Within LDA, PdPtSi (Pm, #6) is found to have a D(E) averaged from about 0.4 eV below to about 0.4 eV above E_F of 0.221 states/eV per atom.

Within r2SCAN, Cr substituting for Fe (site 1 of 3) in Fe6Pt3PdNi2 (P4/mmm) (4.17% Cr) is found to have a D(E) averaged from about 0.4 eV below to about 0.4 eV above E_F of 0.690 states/eV per atom, a spin polarisation near the Fermi level of -51.80 %, a total magnetization of the cell of 86.31 μB and a highest spin moment of any atom of 3.272 μB.

Within SG4, neutral antisite Mo on the Ti sublattice in Mo7Ti (R-3m, #166) (cell size N_atoms = 32) is found to have a D(E) averaged from about 0.4 eV below to about 0.4 eV above E_F of 0.537 states/eV per atom.

Neutral antisite Cr on the Pt sublattice (site 3 of 5) in Pt14CrMo (P4/mmm, #123) (cell size N_atoms = 32) was studied in r2SCAN, where its D(E) averaged from about 0.4 eV below to about 0.4 eV above E_F equals 1.028 states/eV per atom, its spin polarisation near the Fermi level equals 20.45 %, its total magnetization of the cell equals 6.968 μB and its highest spin moment of any atom equals 3.145 μB.

Within LDA, a Hg-for-Ag substitution (site 2 of 3) in InAgNi2 (P-6m2, #187) (1 in every 9 substituted) is found to have a D(E) averaged from about 0.4 eV below to about 0.4 eV above E_F of 0.970 states/eV per atom.

Within r2SCAN, Zn substituting for Co in inverse Heusler Mn2CoGe (F-43m) (12.5% Zn) (remark: doubtful) is found to have a D(E) averaged from about 0.4 eV below to about 0.4 eV above E_F of 0.539 states/eV per atom, a spin polarisation near the Fermi level of 16.26 %, a total magnetization of the cell of 21.26 μB and a highest spin moment of any atom of 3.503 μB.

Within HSE06, AgMgSe2O6 (C2/m, #12) is found to have a D(E) averaged from about 0.4 eV below to about 0.4 eV above E_F of 0.177 states/eV per atom.

Hf3Se4Te2 (P3m1, #156) was studied in TM, where its D(E) averaged from about 0.4 eV below to about 0.4 eV above E_F equals 0.181 states/eV per atom.

Within optB88-vdW, Sn3CuRh4La2 (P-4m2, #115) is found to have a D(E) averaged from about 0.4 eV below to about 0.4 eV above E_F of 0.616 states/eV per atom.

Within HSE06, an Al-for-Ge substitution (6-fold site) in V10Ge7 (P-31m, #162) (with 14.3% aluminum) is found to have a D(E) averaged from about 0.4 eV below to about 0.4 eV above E_F of 0.470 states/eV per atom.

Within PBEsol, Cu2Mg (P63/mmc, #194) is found to have a D(E) averaged from about 0.4 eV below to about 0.4 eV above E_F of 0.389 states/eV per atom.

Within r2SCAN, neutral antisite Sc on the Hf sublattice in Hf2Sc2N3 (P-1, #2) (cell size N_atoms = 28) is found to have a D(E) averaged from about 0.4 eV below to about 0.4 eV above E_F of 0.310 states/eV per atom.

PdPt2Y (P4/mmm, #123) was studied in HSE06, where its D(E) averaged from about 0.4 eV below to about 0.4 eV above E_F equals 0.449 states/eV per atom.

A neutral Cu vacancy in Ag7Cu (P4/mmm) (32-atom cell) was studied in r2SCAN+SOC, where its D(E) averaged from about 0.4 eV below to about 0.4 eV above E_F equals 0.271 states/eV per atom.

Within r2SCAN-L, a neutral interstitial C atom in Mo6BaTe8 (R-3, #148) (cell size N_atoms = 30) (remark: doubtful: the average over energy may be far from the value at the Fermi level itself, and can even change the other way) is found to have a D(E) averaged from about 0.4 eV below to about 0.4 eV above E_F of 0.299 states/eV per atom.

A Ta-for-Al substitution in purple plague (gold dialuminide) (1 in every 32 substituted) was studied in r2SCAN (remark: doubtful), where its D(E) averaged from about 0.4 eV below to about 0.4 eV above E_F equals 0.321 states/eV per atom.

A Te-for-Se substitution (site 2 of 3) in BiY6Se5 (C2/m, #12) (1 in every 15 substituted) was studied in LDA, where its D(E) averaged from about 0.4 eV below to about 0.4 eV above E_F equals 0.463 states/eV per atom.

Within HSEsol, the neutral P vacancy (5-fold site) in Ru12Sc2P7 (P-6, #174) (cell size N_atoms = 42) is found to have a D(E) averaged from about 0.4 eV below to about 0.4 eV above E_F of 0.396 states/eV per atom.

Within r2SCAN+rVV10, a P-for-S substitution (site 2 of 2) in Pt2ZrS2Te4 (P3m1, #156) (1 in every 8 substituted) is found to have a D(E) averaged from about 0.4 eV below to about 0.4 eV above E_F of 0.280 states/eV per atom.

Neutral antisite Ca on the Mg sublattice (14-fold site) in Cu6Mg6Ca (P6/mmm, #191) (cell size N_atoms = 39) was studied in r2SCAN, where its D(E) averaged from about 0.4 eV below to about 0.4 eV above E_F equals 0.396 states/eV per atom.

CoRhCaP2 (I-4m2, #119) was studied in WC, where its D(E) averaged from about 0.4 eV below to about 0.4 eV above E_F equals 0.606 states/eV per atom, its spin polarisation near the Fermi level equals 5.95 % and its highest spin moment of any atom equals 0.671 μB.

Al3PtIr2 (P4/mmm, #123) was studied in PBEsol+SOC, where its D(E) averaged from about 0.4 eV below to about 0.4 eV above E_F equals 0.226 states/eV per atom.

Within PBEsol, Fe4Co3PtNi2 (Amm2) is found to have a D(E) averaged from about 0.4 eV below to about 0.4 eV above E_F of 1.122 states/eV per atom, a spin polarisation near the Fermi level of -26.38 % and a highest spin moment of any atom of 2.720 μB.

Within r2SCAN, SnNb6S8 (P-3, #147) is found to have a D(E) averaged from about 0.4 eV below to about 0.4 eV above E_F of 0.230 states/eV per atom.

Within r2SCAN, the neutral Ag vacancy (site 1 of 2) in CuAg3Pd12 (P4/mmm, #123) (cell size N_atoms = 32) is found to have a D(E) averaged from about 0.4 eV below to about 0.4 eV above E_F of 0.939 states/eV per atom.

A neutral Ga interstitial in Mg6In2Ga (P-62m) (27-atom cell) was studied in HSE06, where its D(E) averaged from about 0.4 eV below to about 0.4 eV above E_F equals 0.277 states/eV per atom.

LaOs2Ga2C (P4/mmm) was studied in rev-vdW-DF2, where its D(E) averaged from about 0.4 eV below to about 0.4 eV above E_F equals 0.469 states/eV per atom.

Ga2S2Se (C2/m, #12) was studied in LDA, where its D(E) averaged from about 0.4 eV below to about 0.4 eV above E_F equals 0.234 states/eV per atom.

A Zn-for-Ni substitution (next to 4 B, 4 Fe and 7 Ni) in Ni3FeB2 (C2, #5) (with 16.7% zinc) was studied in HSE06, where its D(E) averaged from about 0.4 eV below to about 0.4 eV above E_F equals 0.249 states/eV per atom, its spin polarisation near the Fermi level equals -15.15 %, its total magnetization of the cell equals 5.245 μB and its highest spin moment of any atom equals 2.840 μB.

Ga4Y3La (P4/mmm, #123) was studied in HSE06, where its D(E) averaged from about 0.4 eV below to about 0.4 eV above E_F equals 0.371 states/eV per atom.

Within PBEsol, neutral antisite Au on the Sn sublattice in SnCu4Au (F-43m, #216) (cell size N_atoms = 24) is found to have a D(E) averaged from about 0.4 eV below to about 0.4 eV above E_F of 0.355 states/eV per atom.

Within PBEsol, AgNi3Ca2Sb4 (P-4m2, #115) is found to have a D(E) averaged from about 0.4 eV below to about 0.4 eV above E_F of 0.464 states/eV per atom.